DFT results

Cs5AuO2(CO3) [Pmm2] by r2SCAN+rVV10 shifted to the HSE06 gap → long-wavelength limit of the optical refractive index n∞ 1.72, electronic contribution to the dielectric constant 2.96, real part of the complex refractive index at 589 nm 1.76, long-wavelength birefringence 0.128, optical anisotropy Δn (589 nm) 0.162, direct absorption onset at α = 1 μm⁻¹ 2.90 eV
hexagonal K₃ScGe₂O₇ [P6₃/mmc, hexagonal] by r2SCAN → CBM effective mass 0.56 m0